Computed values

Calculations on Sc in place of Al paired with O in place of N at the 180° domain wall on (21-30) in wurtzite AlN (an IDB* with a kink every 2½ cells, whose step moves those kinks, charge +1, defect at (0.333, 0.667, 0) and (0.333, 0.667, -0.5) of the non-polar parent's cell, one defect per 82 Å² of wall) with r²SCAN+rVV10 yield a minimum Sc bond length at the lowest-energy domain-wall site of 1.99 Å, a QB(Sc), lowest-energy site at the wall of 1.91 e, a minimum O bond length at the lowest-energy domain-wall site of 1.88 Å, a QB(O), lowest-energy site at the wall of -1.74 e, a shortest bond distance around Sc in the more stable domain of 2.01 Å and a q_Bader(Sc) in the preferred domain of 1.90 e.

Calculations on Sc replacing Al at the 180° (21-30) DW in wurtzite-phase AlN (IDB*-type domain wall, kink period 2½ cells, stepping by propagation of existing kinks, biaxially strained +2% normal to the polar direction, charge 0, one defect for every 82 Å² of wall) with r²SCAN+rVV10 yield a minimum Sc bond length at the lowest-energy domain-wall site of 2.05 Å, a QB(Sc), lowest-energy site at the wall of 1.90 e, a shortest bond distance around Sc in the more stable domain of 2.06 Å and a q_Bader(Sc) in the preferred domain of 1.90 e.